First-principles data

| formula | symmetry | case | functional | remark | result |
|---|---|---|---|---|---|
| cobalt disilicide | Fm-3m, cubic | Na diffusion via vacancies, substituting for Si, as a complex with a vacant Si site | PBEsol on r²SCAN geometries | not checked against measurements; the host rearranges differently round the pair and the lone vacancy | solute-vacancy binding energy (positive if they attract) 2.23 eV |
| layered hexagonal (held flat) GaN with B on 8.33% of the cation sites | - | clamped to the wurtzite phase's (0001) plane at -3% biaxial strain, one quasi-random Ga44B4N48 cell | r²SCAN+rVV10 | - | effective coordination number of Ga 3.2; mean bond length of Ga 1.848 Å; effective coordination number of B 3.0; mean bond length of B 1.458 Å; effective coordination number of N 2.7; mean bond length of N 1.759 Å |
| bare Ru(0001) | - | C atom (bonded to H, 2 C and Ru, and to Ru of the surface; one of 2 alike) of intact adsorbed Ru(EtCp)2, coverage 0.99 per nm² | r²SCAN ΔSCF on r²SCAN+rVV10 geometries | not checked against measurements; at best metastable, as a reacted form is lower | core-level C 1s binding-energy shift (relative to C bonded to H, 2 C and Ru in gaseous Ru(EtCp)2, 1.43, 1.43 and 2.18 Å from its heavy neighbours, after adding the adsorbate-free surface's work function) 0.18 eV; initial-state part of the C 1s shift (relative to C bonded to H, 2 C and Ru in gaseous Ru(EtCp)2, 1.43, 1.43 and 2.18 Å from its heavy neighbours, after adding the adsorbate-free surface's work function) 2.34 eV; final-state (screening) part of the C 1s shift (relative to C bonded to H, 2 C and Ru in gaseous Ru(EtCp)2, 1.43, 1.43 and 2.18 Å from its heavy neighbours, after adding the adsorbate-free surface's work function) -2.16 eV |
| reaction Mo(PhEt)2* → Mo(cyclo[C(CHCH3)CHCHCHCHCH])(PhEt)* + H* on Mo(110) precovered with 9.1 O per nm² | - | 1.75 nm² cell, PhEt: ethylbenzene | optB88-vdW//rev-vdW-DF2 | the same calculation in rev-vdW-DF2 missed its lab check on clean surfaces' barriers; includes a transfer of charge that depends on the cell, and is probably overstated | activation barrier from the adsorbed reactant 1.10 eV |
| wz-GaN with a cation-site Lu concentration of 33.3% | - | (0001) film, -3% biaxial strain, one Ga32Lu16N48 SQS, single-domain | PBEsol | not checked against measurements | piezoelectric constant e33 0.83 C/m²; piezoelectric constant e31 -0.60 C/m²; piezoelectric constant e15 -0.49 C/m²; piezoelectric constant e31,f of a clamped film -0.98 C/m² |
| gas-phase reaction Ge(NMe2)4 → GeH(NMe2)3 + MeN=CH2 | - | - | ωB97M(2)//PBE0-D3(BJ) | not checked against measurements | activation enthalpy at 298 K (one step) 310.6 kJ/mol |
| low-density amorphous InGaZnO4 (5.53 g/cm³) | - | O atom (bonded to 1 Ga and 2 Zn; to 1 In, 1 Ga and 2 Zn without the defect; 2.61 Å from the defect) at an O vacancy holding one H (charge -1; as H on metal; the missing O was bonded to 1 Ga and 2 Zn; nearest metals Ga at 1.8 Å, Zn at 2.1 Å, Zn at 2.6 Å, In at 2.9 Å and Ga at 3.1 Å) | HSE06 on r²SCAN geometries | such values missed their lab check; a learned potential made the glass; the structure isn't a minimum in HSE06; it may ionize in a larger cell; metals trap two of the electrons, and in HSE06 such forms are almost never as stable as charge +1; includes a lasting rearrangement of the glass | quadrupole coupling C_Q of ¹⁷O 4.44 MHz |
| unfunctionalized Cu2O(111) | - | ordered monolayer of the alcohol C10H5F17O (R-OH → RO* + H*, R = 1H,1H,2H,2H-perfluorodecyl, H* on a surface anion), packing density 2.15 molecules/nm², 2 per supercell | rev-vdW-DF2 | this kind of calculation missed its lab check; such changes were mostly too negative; a non-stoichiometric surface may be more stable; protons moved, so the layer isn't quite the equation's product; includes a rearrangement of the surface | change in work function on coating (the step in the vacuum level, with no band bending) -1.01 eV |
| diamond (carbon) | - | substitutional Re dopant, 1E20 defects/cc, defect charge -1, free-carrier scattering off | PBEsol (partly with r²SCAN force constants) + T-matrix and Boltzmann transport | the same calculation in r2SCAN missed its lab check on dopants that give free carriers; from a small supercell, whose images affect the defect strongly | lattice thermal conductivity at 200 K 490 W/(m K); lattice thermal conductivity at 400 K 430 W/(m K); lattice thermal conductivity at 600 K 390 W/(m K) |
| gaseous methoxo(methyl)bis(methylcyclopentadienyl)zirconium (Zr(MeCp)2Me(OMe)) | - | C atom (bonded to H, 2 C and Zr; C-C 1.42 Å, C-Zr 2.52 Å; one of 4 alike), single molecule in vacuum | r²SCAN ΔSCF on r²SCAN+rVV10 geometries | its lab check passed, but lacked some of these elements | core-level C 1s binding energy (from the vacuum level, calibrated to one measured line) 289.71 eV; core-level C 1s binding-energy shift (relative to C bonded to 4 H in gaseous CH4) -1.13 eV; initial-state part of the C 1s shift (relative to C bonded to 4 H in gaseous CH4) 0.63 eV; final-state (screening) part of the C 1s shift (relative to C bonded to 4 H in gaseous CH4) -1.76 eV |
| amorphous In-Zn oxide (In:Zn = 2:1) | - | O atom (bonded to 1 In and 3 Zn; 3.55 Å from the defect) at interstitial H (charge +1; as a hydroxyl; nearest metals Zn at 2.4 Å, In at 2.7 Å, In at 2.7 Å, Zn at 2.8 Å and In at 2.9 Å) | r2SCAN | not checked against measurements; a learned potential made the glass; includes a lasting rearrangement of the glass; without the cell's charged background, about 0.2 eV higher per unit of positive charge; with the core hole its sign may differ | initial-state O 1s binding-energy shift (relative to its element's mean in the defect-free film) 0.20 eV; initial-state O 1s binding-energy shift (relative to the same atom without the defect) -0.04 eV |
| wurtzite-structure AlN containing 8.33 at.% calcium and 8.33 at.% zirconium relative to total cations | - | film orientation (0001), -3% biaxial strain, Al40Ca4Zr4N48 simulation cell, one quasi-random structure | r²SCAN+rVV10 | - | density 3.641 g/cm³; effective polar phonon frequency (perpendicular to c) 639 cm-1; effective polar phonon frequency (along c) 573 cm-1 |